DFT results

crystal, symmetry, case, measured, method, remark, result
V3O5, "P2/c, monoclinic", -, -, derived from the RPA on the spins' coupling (on r²SCAN+U's orbitals), too small to rank the orders, lead of the best antiparallel order over parallel spins by the RPA -1 meV per magnetic atom
Co4GaSn3, "R3, rhombohedral", -, -, r2SCAN, -, net magnetic moment 0.38 μB per atom
antifluorite Na2O, -, -, "density 2.39 g/cm³ (298 K), cohesive energy 210 kcal/mol (298 K)", r2SCAN, -, density 2.48 g/cm³; cohesive energy 3.02 eV/atom
Fe2Co5, "C2/m, monoclinic", (31-1) slab, -, r2SCAN, -, surface energy 2.56 J/m²
MgCoAs2O7, "C2, monoclinic", -, -, r²SCAN+U, -, calculated least direct gap 3.28 eV
PtSi3P2, "P1, triclinic", (102) slab, -, r2SCAN, may be polar, surface energy 1.33 J/m²
Sr3Zr2O7, "I4/mmm, tetragonal", -, -, r²SCAN+rVV10, -, volume 14.8 Å³ per atom
CaNiIn5, "P4/mmm, tetragonal", -, -, r2SCAN, -, density 7.04 g/cm³; energy above competing phases 17 meV/atom; cohesive energy 3.00 eV/atom; states at Fermi level 0.36 per eV per atom
Mg5TeSe4, Immm, -, -, HSE06, -, calculated band gap 1.65 eV
CuTaO3, "C2/m, monoclinic", -, -, r²SCAN+U, -, net magnetic moment 0.00 μB per atom
MnNi5, "Cmmm, orthorhombic", -, -, "PBEsol+DMFT at 600 K with a fixed double counting, paramagnetic", -, paramagnet's gap by DMFT 0.0 eV; largest instantaneous local moment along one axis by DMFT 3.64 μB; paramagnet's largest lasting local moment along one axis by DMFT 3.46 μB
RbTlGeS3, "C2/m, monoclinic", (010) slab, -, r²SCAN+rVV10, -, ionization potential 5.21 eV
K3VO4, "Pnma, orthorhombic", NM calculation, -, r²SCAN+U, -, formation energy -2.32 eV per atom
zinc-blende CdSe, F-43m, -, "density 5.655 g/cm³ (zincblende, 300 K); CdSe (P63mc): cohesive energy 2.46 eV per atom (Born-Haber cycle)", r²SCAN+rVV10, -, density 5.60 g/cm³; energy above competing phases -376 meV/atom; cohesive energy 2.74 eV/atom
SrCo3O6, "Cmcm, orthorhombic", -, -, r2SCAN, the magnetic order is undecided, net magnetic moment 0.00 μB per atom
La3CuSnSe7, P63, -, -, HSE06, -, calculated band gap 2.26 eV
LiMo2O4, "Imma, orthorhombic", -, -, r²SCAN+U+rVV10, -, density 5.32 g/cm³; energy above competing phases 45 meV/atom
AgMg2InTe4, "I-42m, tetragonal", -, -, G0W0 with spin-orbit coupling, -, calculated band gap 2.20 eV
Nb4FeP, "P4/mcc, tetragonal", -, -, PBEsol, -, net magnetic moment 0.00 μB per atom
defect chalcopyrite CdGa2Te4, I-4, -, density 5.77 g/cm³ (defect chalcopyrite), r²SCAN+rVV10, -, density 5.66 g/cm³; energy above competing phases -16 meV/atom; cohesive energy 2.93 eV/atom
Ti8C3N4, "C2/m, monoclinic", -, -, r2SCAN, -, bulk modulus 256 GPa
La2O, "Fd-3m, cubic", -, -, r2SCAN, -, volume 25.8 Å³ per atom
Ir2Si, "Pnma, orthorhombic", -, -, the RPA on formation and cohesion (on r²SCAN's orbitals), -, cohesive energy by the RPA 6.77 eV per atom; formation energy by the RPA -0.45 eV per atom
DyCoGa5, "P4/mmm, tetragonal", -, -, r2SCAN, -, formation energy -0.46 eV per atom